formula; system; method; remark; E_seg relative to a substitutional site in bulk Rh (negative if bound) [eV]
cobalt solute at the Σ7 CSL symmetric tilt boundary (321)[-111] in fcc rhodium; substituting on the most open Rh site, one solute atom per 0.81 nm²; r2SCAN; this method missed its lab check; -0.05